In the lab, Nb2O5 (phase not stated) shows a band gap of 3.4 eV (approximate). At the AM05 level, niobia in C2/m shows a computed energy gap of 2.58 eV. Experiment gives BaAl2O4 (P63) a refractive index of 1.683 (at 589 nm). According to GGA-PBEsol, barium monoaluminate in C2 has an average high-frequency dielectric constant of 3.073 and a n_avg (long-wavelength limit, mean over directions) of 1.753. According to r²SCAN, Ba3CaS4 in P4/mmm (remark: without LO-TO splitting) has a highest-frequency Γ mode without LO–TO splitting of 285 cm-1. According to TASK, ordered CdSnAsP0.5Sb0.5 in C2 has a conduction-band effective mass of 0.04 m_e. According to SCAN+rVV10, Al2InPt9 in P-3m1 has an E_f of -0.71 eV atom⁻¹. At the r²SCAN level, AgIn in P63/mmc shows a ρ of 8.134 g/cm^3, an average distance from each atom to its closest neighbor of 2.847 Å, a lattice parameter a of 4.305 Å, a c-axis lattice parameter of 5.666 Å and an Ag-site bond length averaged over the 8 nearest neighbours of 2.854 Å. According to BEEF-vdW, AgNaSe in P63/mmc has an E_f of -0.60 eV atom⁻¹. According to GGA-PBEsol, F4InLu in C2/c has a bulk elastic modulus of 17 GPa. At the r²SCAN level, AsIn4NP2 in P3m1 shows a lowest Γ-point phonon frequency excluding acoustic modes (imaginary reported as negative) of 38.19 cm-1. According to GGA-PBEsol, CdNa2S2Se2Si in Fmm2 (remark: without LO-TO splitting) has a highest-frequency Γ mode without LO–TO splitting of 488 cm-1. According to PBEsol+D3, SSb2Zn in R3m (remark: doubtful: the gap is so narrow that the bands may be inverted) has a directional harmonic mean hole mass ⟨1/mh*⟩⁻¹ of 0.154 m_e. At the GGA-PBEsol level, Mg2PtSn in P63/mmc shows a mean density of states in a window of roughly ±0.2 eV centred on EF of 0.223 states/eV per atom, a Hill shear modulus of 40.20 GPa, a VRH-averaged elastic modulus E of 105.2 GPa, a single-crystal elastic constant C11 of 170.4 GPa, a single-crystal elastic constant C12 of 114.3 GPa and a single-crystal elastic constant C13 of 25.47 GPa. At the GGA-PBEsol level, CuV in Pmma (cell parameters taken from VPt) shows a mean density of states in a window of roughly ±0.2 eV centred on EF of 1.079 states/eV per atom, an avg. Fermi velocity vF of 2.675 10⁵ m/s, a free-carrier plasma energy averaged over all directions of 4.308 eV and a direction-averaged ρλ of 8.437 10⁻¹⁶ Ω m². According to r²SCAN, ordered TiTaSi0.25Ge0.75 in Amm2 (+1.2% equibiaxial strain in (100)) has a lowest Γ-point phonon frequency excluding acoustic modes (imaginary reported as negative) of -45.62 cm-1. At the r²SCAN level, CdMg2Se2Te4Zn3 in C2 shows an E_f of -0.81 eV atom⁻¹. At the PET-OMat-S (machine-learned potential) level, Al3As2Sb in Imm2 (+1.5% equibiaxial strain in (010)) shows a mean atomic volume of 26.2 A^3/atom.